DFT results

Within DD-PBE0 on HSE06 geometries, Mg on Ti's site next to interstitial H in rutile TiO2 [P42/mnm] (charge 0, spin 1/2, about C1 symmetry, nucleus: O with 3 Ti at 1.95 to 1.97 Å, 2.73 Å from the atom with the most spin) (remark: this charge is never the stable one) is found to have an isotropic ¹⁷O hyperfine coupling a of -6.54 MHz, an axial ¹⁷O hyperfine coupling b (A∥ = a + 2b) of -6.15 MHz, a quadrupole coupling eQVzz/h of ¹⁷O of 1.60 MHz and a net spin on the atom (in its Voronoi cell) of 0.035 electrons.
The reaction Zr* + 4 F* + 3 Si(CH3)3(OCH3)(g) → Zr vacancy + ZrF(OCH3)3(g) + 3 SiF(CH3)3(g) at a top Zr atom (originally bonded to 6 F; already out on the surface, 6.4 Å from its lattice site) on fluorinated (-111) surface of monoclinic ZrO2 with 18.0 F atoms per nm² (rebuilt surface, 1.33 nm² simulation cell) was studied in HSE06-D3(BJ)//r2SCAN+rVV10 (remark: r2SCAN+rVV10 missed its lab check on which materials etch; the surface has many rebuilt forms, and lower ones may exist; the surface is metastable, as it has a lower form), where its overall reaction energy per atom removed equals 2.14 eV.
Within r2SCAN ΔSCF on r2SCAN+rVV10 geometries, a Si atom (in Cl3Si; bonded to 3 Cl, and to Zn of the surface) of the adsorbed product of the step Si2Cl6 → SiCl3* + SiCl3* (SiCl3 = trichlorosilyl) on bare w-ZnO(10-10) (0.75 nm⁻² coverage) (remark: not checked against measurements; the product may have lower forms) is found to have a core-level Si 2p3/2 binding-energy shift (relative to Si bonded to 3 Cl and Si in gaseous Si2Cl6) of -1.81 eV, an initial-state part of the Si 2p3/2 shift (relative to Si bonded to 3 Cl and Si in gaseous Si2Cl6) of -0.63 eV and a final-state (screening) part of the Si 2p3/2 shift (relative to Si bonded to 3 Cl and Si in gaseous Si2Cl6) of -1.18 eV.
Within rev-vdW-DF2, atomic Al adsorbed on Al-terminated Al3Ta(110) precovered with 9.3 C per nm² (A = 1.4 nm²) (remark: the surface itself rearranges; the layer has a lower arrangement that the search missed; the search may have missed a lower arrangement of the layer; may include a further rebuilding of the surface) is found to have a shortest bond from adsorbate Al to surface Al of 2.59 Å and a shortest bond from adsorbate Al to surface Ta of 2.95 Å.